## wurtzite Al0.67Sc0.33N with 8.33% B on the cation sublattice, (0001) epitaxial film, biaxial strain of -2%, alloy modelled by one Al28Sc16B4N48 SQS, spatially uniform P reversal passing through hexagonal BN-like layers
r2SCAN results
remark: not checked against measurements
switching barrier: 306.7 meV per formula unit
energy of the reversed state relative to the start, with the dopants left in place: 16.0 meV per formula unit

## polar orthorhombic (Pca21) Hf0.5Zr0.5O2 with Mg on 3.12% of the cation sites and compensating vacancies on 1.56% of the O sites, ε = -3% (biaxial), (111) film, Zr16Hf15MgO63 SQS supercell, uniform P reversal, oxygen moving across the cation planes via a Pbcm structure
r2SCAN results
remark: not checked against measurements
switching barrier: 133.1 meV per formula unit
energy of the reversed state relative to the start, with the dopants left in place: 2.1 meV per formula unit
spontaneous polarization (half the charge switched along c): 67.5 μC/cm²

## polar orthorhombic (Pca21) ZrO2 with Sc on 3.12% of the cation sites and Ta on 3.12% of the cation sites, cell relaxed to zero stress, single Zr30ScTaO64 SQS, all units switched together via the tetragonal structure
r2SCAN results
remark: not checked against measurements
switching barrier: 41.4 meV per formula unit
energy of the reversed state relative to the start, with the dopants left in place: -0.3 meV per formula unit
spontaneous polarization (half the charge switched along c): 51.6 μC/cm²

## wurtzite AlN with 4.17% Er on the cation sublattice, cell relaxed to zero stress, single Al46Er2N48 SQS, all units switched together via the layered hexagonal phase
HSE06 on r2SCAN+rVV10 geometries results
remark: not checked against measurements
switching barrier: 221.2 meV per formula unit

## wurtzite Al0.75Sc0.25N with 12.5% B on the cation sublattice, cell relaxed to zero stress, single Al30Sc12B6N48 SQS, all units switched together via the layered hexagonal phase
r2SCAN results
remark: not checked against measurements
switching barrier: 187.3 meV per formula unit
energy of the reversed state relative to the start, with the dopants left in place: 17.3 meV per formula unit

## Hf0.5Zr0.5O2 (Pca2₁) doped with Ce at 6.25% of the cation sublattice, (111) film, -2% biaxial strain, Hf15Zr15Ce2O64 SQS cell, homogeneous polarization switching with polar and spacer layers interchanged
r2SCAN+rVV10 results
remark: not checked against measurements
switching barrier: 36.0 meV per formula unit
energy of the reversed state relative to the start, with the dopants left in place: -1.1 meV per formula unit
spontaneous polarization (half the charge switched along c): 54.0 μC/cm²
spontaneous polarization (normal to the film): 32.2 μC/cm²

## polar orthorhombic (Pca21) HfO2 with Mg on 3.12% of the cation sites and compensating vacancies on 1.56% of the O sites, (001) film, +1% biaxial strain, Hf31MgO63 SQS cell, homogeneous polarization switching with polar and spacer layers interchanged
LDA results
remark: not checked against measurements
switching barrier: 45.1 meV per formula unit
energy of the reversed state relative to the start, with the dopants left in place: 16.8 meV per formula unit
spontaneous polarization (half the charge switched along c): 51.1 μC/cm²

## wurtzite AlN with 50% Ga on the cation sublattice, stress-free, single Al24Ga24N48 special quasirandom structure, lowest-barrier path found without constraints for polarization reversal in 48 formula units
r2SCAN results
remark: not checked against measurements
switching barrier: 102.1 meV per formula unit

## polar orthorhombic (Pca21) ZrO2 with Mg on 9.38% of the cation sites and compensating vacancies on 4.69% of the O sites, σ = 0, Zr29Mg3O61 SQS (one configuration), homogeneous P reversal through Pbcm, O anions traversing the metal planes
HSE06 on r2SCAN+rVV10 geometries results
remark: not checked against measurements; a more distorted form of the stress-free polar phase is lower
switching barrier: 166.1 meV per formula unit

## wurtzite GaN with 25% Sc on the cation sublattice, (0001) film, biaxial strain ε = +3%, one Ga36Sc12N48 quasirandom cell, lowest-lying unconstrained +P to −P path found, 48 f.u.
HSE06 on r2SCAN+rVV10 geometries results
remark: not checked against measurements
switching barrier: 72.0 meV per formula unit

## Hf0.25Zr0.75O2 (Pca2₁) doped with Ce at 6.25% of the cation sublattice, cell relaxed to zero stress, single Zr23Hf7Ce2O64 SQS, all units switched together via the tetragonal structure
r2SCAN+rVV10 results
remark: not checked against measurements
switching barrier: 40.6 meV per formula unit
energy of the reversed state relative to the start, with the dopants left in place: 2.6 meV per formula unit
spontaneous polarization (half the charge switched along c): 51.3 μC/cm²

## wurtzite AlN with Ca on 4.17% of the cation sites and Ti on 4.17% of the cation sites, stress-free, one quasi-random Al44Ca2Ti2N48 cell, uniform polarization reversal through the layered hexagonal structure
LDA results
remark: not checked against measurements
switching barrier: 165.6 meV per formula unit
energy of the reversed state relative to the start, with the dopants left in place: 4.9 meV per formula unit
spontaneous polarization (half the charge switched along c): 131.8 μC/cm²

## HfO2 (Pca2₁) doped with Ce at 6.25% of the cation sublattice, ε = -1% (biaxial), (001) film, Hf30Ce2O64 SQS supercell, uniform P reversal, oxygen moving across the cation planes via a Pbcm structure
r2SCAN+rVV10 results
remark: not checked against measurements
switching barrier: 157.5 meV per formula unit
energy of the reversed state relative to the start, with the dopants left in place: -0.1 meV per formula unit
spontaneous polarization (half the charge switched along c): 68.9 μC/cm²

## polar orthorhombic (Pca21) Hf0.5Zr0.5O2 with Gd on 6.25% of the cation sites and compensating vacancies on 1.56% of the O sites, (111) film at -3% biaxial strain, one quasi-random Hf15Zr15Gd2O63 cell, uniform polarization reversal with the polar and spacer layers swapping roles
r2SCAN+rVV10 results
remark: not checked against measurements
switching barrier: 37.4 meV per formula unit
energy of the reversed state relative to the start, with the dopants left in place: 21.5 meV per formula unit
spontaneous polarization (half the charge switched along c): 53.8 μC/cm²
spontaneous polarization (normal to the film): 32.5 μC/cm²

## wurtzite Al0.67Sc0.33N co-doped with Mg (8.33% of cation sites) and Ti (8.33% of cation sites), stress-free, single Al24Sc16Ti4Mg4N48 special quasirandom structure, lowest-barrier path found without constraints for polarization reversal in 48 formula units
HSE06 on r2SCAN+rVV10 geometries results
remark: not checked against measurements
switching barrier: 20.0 meV per formula unit

## Pca21-phase ZrO2 doped with 6.25% Gd and 3.12% Si (cation-site basis) and containing 1.56% compensating O vacancies (O-site basis), stress-free, single Zr29Gd2SiO63 special quasirandom structure, lowest-barrier path found without constraints for polarization reversal in 32 formula units
HSE06 on r2SCAN+rVV10 geometries results
remark: not checked against measurements; its saddle is one of uniform reversal
switching barrier: 35.1 meV per formula unit

## polar orthorhombic HfO2 (space group Pca2₁), biaxial strain +1% in the (101) film plane, domain-wall-free switching through Pbcm with oxygen anions penetrating the cation planes
PBEsol results
remark: not checked against measurements
switching barrier: 187.7 meV per formula unit
spontaneous polarization (half the charge switched along c): 68.8 μC/cm²

## ZrO2:Sn (polar orthorhombic, Pca2_1) with Sn on 3.12% of cation sites and 1.56% of O sites vacant, the vacancies uncompensated, fully relaxed at zero stress, one Zr31SnO63 special quasirandom structure, uniform switching path that exchanges the polar and spacer layers
LDA results
remark: not checked against measurements
switching barrier: 45.7 meV per formula unit
energy of the reversed state relative to the start, with the dopants left in place: 21.7 meV per formula unit
spontaneous polarization (half the charge switched along c): 54.0 μC/cm²

## polar orthorhombic (Pca21) ZrO2 with Y on 6.25% of the cation sites, compensating vacancies on 1.56% of the O sites and uncompensated vacancies on 3.12% of the O sites, stress-free, one quasi-random Zr30Y2O61 cell, uniform polarization reversal through the tetragonal structure
r2SCAN results
remark: not checked against measurements
switching barrier: 46.9 meV per formula unit
energy of the reversed state relative to the start, with the dopants left in place: 33.4 meV per formula unit
spontaneous polarization (half the charge switched along c): 46.3 μC/cm²

## wurtzite Ga0.75Sc0.25N with B on 4.17% of the cation sites, stress-free, one quasi-random Ga34Sc12B2N48 cell, uniform polarization reversal through the layered hexagonal structure
LDA results
remark: not checked against measurements
switching barrier: 244.9 meV per formula unit
energy of the reversed state relative to the start, with the dopants left in place: -0.7 meV per formula unit

## polar orthorhombic (Pca21) ZrO2 with Gd on 6.25% of the cation sites and compensating vacancies on 1.56% of the O sites, (111) film at +2% biaxial strain, one quasi-random Zr30Gd2O63 cell, uniform polarization reversal through the tetragonal structure
HSE06 on r2SCAN+rVV10 geometries results
remark: not checked against measurements; the tetragonal structure is distorted
switching barrier: 14.2 meV per formula unit

## polar orthorhombic (Pca21) ZrO2 with La on 3.12% of the cation sites and Nb on 3.12% of the cation sites, stress-free, single Zr30LaNbO64 special quasirandom structure, lowest-barrier path found without constraints for polarization reversal in 32 formula units
r2SCAN+rVV10 results
remark: not checked against measurements
switching barrier: 30.2 meV per formula unit

## polar orthorhombic (Pca21) ZrO2 with Ca on 3.12% of the cation sites and compensating vacancies on 1.56% of the O sites, ε = 0% (biaxial), (001) film, Zr31CaO63 SQS supercell, uniform P reversal, oxygen moving across the cation planes via a Pbcm structure
LDA results
remark: not checked against measurements
switching barrier: 136.0 meV per formula unit
energy of the reversed state relative to the start, with the dopants left in place: -0.1 meV per formula unit
spontaneous polarization (half the charge switched along c): 65.4 μC/cm²

## Hf0.5Zr0.5O2 (Pca2₁) doped with Ge at 6.25% of the cation sublattice, (001) film, biaxial strain ε = -3%, one Hf15Zr15Ge2O64 quasirandom cell, lowest-lying unconstrained +P to −P path found, 32 f.u.
HSE06 on r2SCAN+rVV10 geometries results
remark: not checked against measurements
switching barrier: 15.4 meV per formula unit

## polar orthorhombic (Pca21) ZrO2 with La on 3.12% of the cation sites, Ga on 3.12% of the cation sites and compensating vacancies on 1.56% of the O sites, stress-free, one quasi-random Zr30LaGaO63 cell, uniform polarization reversal with oxygen crossing the cation planes, through Pbcm
LDA results
remark: not checked against measurements
switching barrier: 120.7 meV per formula unit
energy of the reversed state relative to the start, with the dopants left in place: -0.9 meV per formula unit
spontaneous polarization (half the charge switched along c): 66.2 μC/cm²

## polar orthorhombic (Pca21) HfO2 with Ca on 3.12% of the cation sites and compensating vacancies on 1.56% of the O sites, ε = -1% (biaxial), (001) film, Hf31CaO63 SQS supercell, uniform P reversal, oxygen moving across the cation planes via a Pbcm structure
LDA results
remark: not checked against measurements
switching barrier: 157.5 meV per formula unit
energy of the reversed state relative to the start, with the dopants left in place: -0.2 meV per formula unit
spontaneous polarization (half the charge switched along c): 66.0 μC/cm²

## polar o-phase of Hf0.5Zr0.5O2 (space group Pca2_1) doped with W at 12.5% of cation sites and charge-balanced by vacancies on 6.25% of cation sites, σ = 0, Zr14Hf12W4O64 SQS (one configuration), homogeneous P reversal through Pbcm, O anions traversing the metal planes
PBEsol results
remark: not checked against measurements; the polar phase is strongly distorted
switching barrier: 180.7 meV per formula unit
energy of the reversed state relative to the start, with the dopants left in place: 0.4 meV per formula unit
spontaneous polarization (half the charge switched along c): 83.1 μC/cm²

## HfO2 (Pca2₁) doped with Sn at 3.12% of the cation sublattice, fully relaxed at zero stress, one Hf31SnO64 special quasirandom structure, uniform switching path that exchanges the polar and spacer layers
r2SCAN+rVV10 results
remark: not checked against measurements
switching barrier: 81.4 meV per formula unit
energy of the reversed state relative to the start, with the dopants left in place: -0.1 meV per formula unit
spontaneous polarization (half the charge switched along c): 53.4 μC/cm²

## Pca21-phase ZrO2 doped with 3.12% Y and 3.12% Sc (cation-site basis) and containing 1.56% compensating O vacancies (O-site basis), stress-free, single Zr30YScO63 special quasirandom structure, lowest-barrier path found without constraints for polarization reversal in 32 formula units
r2SCAN results
remark: not checked against measurements
switching barrier: 28.2 meV per formula unit

## wurtzite GaN:Mg (6.25% of cation sites) with compensating N vacancies (2.08% of N sites), cell relaxed to zero stress, single Ga45Mg3N47 SQS, all units switched together via the layered hexagonal phase
r2SCAN+rVV10 results
remark: not checked against measurements
switching barrier: 419.5 meV per formula unit
energy of the reversed state relative to the start, with the dopants left in place: -1.2 meV per formula unit

## polar orthorhombic (Pca21) Hf0.5Zr0.5O2 with Al on 6.25% of the cation sites and compensating vacancies on 1.56% of the O sites, film orientation (111), biaxial strain 0%, one Hf15Zr15Al2O63 SQS, switching path: uniform, via tetragonal
r2SCAN results
remark: not checked against measurements; the tetragonal structure is distorted
switching barrier: 47.0 meV per formula unit
energy of the reversed state relative to the start, with the dopants left in place: 35.3 meV per formula unit
spontaneous polarization (half the charge switched along c): 40.3 μC/cm²

## wurtzite Al0.67Sc0.33N with 8.33% La on the cation sublattice, (0001) epitaxial film, biaxial strain of -3%, alloy modelled by one Al28Sc16La4N48 SQS, spatially uniform P reversal passing through hexagonal BN-like layers
r2SCAN results
remark: not checked against measurements
switching barrier: 449.3 meV per formula unit
energy of the reversed state relative to the start, with the dopants left in place: 11.3 meV per formula unit
spontaneous polarization (half the charge switched along c): 121.6 μC/cm²